Calculations on YNi4As2 in R-3m, no. 166 with DFT-r2SCAN yield an yttrium 4d occupation number per atom of 2.3, an occupied Y 4d band centre relative to EF of -3.14 eV, a nickel 3d occupation number per atom of 8.9, an occupied Ni 3d band centre relative to EF of -1.97 eV, an arsenic 4s occupation number per atom of 1.5 and an occupied As 4s band centre relative to EF of -12.56 eV. Calculations on NaGdRhH6 in F-43m, no. 216 with DFT-r2SCAN yield a gadolinium 5d occupation number per atom of 1.9, an occupied Gd 5d band centre relative to EF of -4.84 eV, a gadolinium 4f occupation number per atom of 7.1, an occupied Gd 4f band centre relative to EF of -6.54 eV, a rhodium 4d occupation number per atom of 8.3 and an occupied Rh 4d band centre relative to EF of -4.81 eV. With DFT-r2SCAN, we obtain for SrCaMg2Ni in P4/mmm a nickel 3d occupation number per atom of 9.2 and an occupied Ni 3d band centre relative to EF of -1.66 eV. With DFT-r2SCAN, we obtain for Ti2Cu2AuZn2 in R-3m, no. 166 a titanium 3d occupation number per atom of 3.2, an occupied Ti 3d band centre relative to EF of -1.83 eV, a copper 3d occupation number per atom of 9.7, an occupied Cu 3d band centre relative to EF of -3.43 eV, a gold 5d occupation number per atom of 9.7 and an occupied Au 5d band centre relative to EF of -5.36 eV. With DFT-r2SCAN, we obtain for Tb2Pt7In16 in Cmmm a terbium 5d occupation number per atom of 2.2, an occupied Tb 5d band centre relative to EF of -2.55 eV, a platinum 5d occupation number per atom of 9.0, an occupied Pt 5d band centre relative to EF of -3.55 eV, an indium 5s occupation number per atom of 1.1 and an occupied In 5s band centre relative to EF of -5.97 eV. With DFT-r2SCAN, we obtain for La2Ir2Zn in C2/c a lanthanum 5d occupation number per atom of 2.3, an occupied La 5d band centre relative to EF of -2.70 eV, a lanthanum 4f occupation number per atom of 0.2, an occupied La 4f band centre relative to EF of -2.11 eV, an iridium 5d occupation number per atom of 8.1 and an occupied Ir 5d band centre relative to EF of -2.58 eV. Calculations on Mn3FeNi12 in P4/mmm, no. 123 with DFT-r2SCAN yield a manganese 3d occupation number per atom of 5.7, an occupied Mn 3d band centre relative to EF of -2.56 eV, an iron 3d occupation number per atom of 6.6, an occupied Fe 3d band centre relative to EF of -3.64 eV, a nickel 3d occupation number per atom of 8.8 and an occupied Ni 3d band centre relative to EF of -2.22 eV. Calculations on GdPuBr6 in C2, no. 5 with r2SCAN+rVV10 yield a gadolinium 5d occupation number per atom of 1.7, a gadolinium 4f occupation number per atom of 7.1, a normalized first moment of the occupied Gd 4f projected density of states about the VBM of -5.17 eV, a plutonium 6d occupation number per atom of 1.9, a plutonium 5f occupation number per atom of 5.3 and a normalized first moment of the occupied Pu 5f projected density of states about the VBM of -0.58 eV. With DFT-r2SCAN, we obtain for rhombohedral GdOF a fluorine 2p occupation number per atom of 5.6 and a normalized first moment of the occupied F 2p projected density of states about the VBM of -3.91 eV. With DFT-r2SCAN, we obtain for Sc8Zr2In in C2/m an indium 5p occupation number per atom of 3.0 and an occupied In 5p band centre relative to EF of -1.84 eV. Calculations on NdFe2Si2 in I4/mmm, no. 139 with DFT-r2SCAN yield a neodymium 5d occupation number per atom of 2.4, an occupied Nd 5d band centre relative to EF of -2.66 eV, an iron 3d occupation number per atom of 6.7, an occupied Fe 3d band centre relative to EF of -2.66 eV, a silicon 3p occupation number per atom of 3.1 and an occupied Si 3p band centre relative to EF of -3.12 eV. With DFT-r2SCAN, we obtain for LaNi3P2 in C2/m, no. 12 a lanthanum 5d occupation number per atom of 2.3, an occupied La 5d band centre relative to EF of -3.08 eV, a lanthanum 4f occupation number per atom of 0.2, an occupied La 4f band centre relative to EF of -2.10 eV, a nickel 3d occupation number per atom of 8.9 and an occupied Ni 3d band centre relative to EF of -2.23 eV.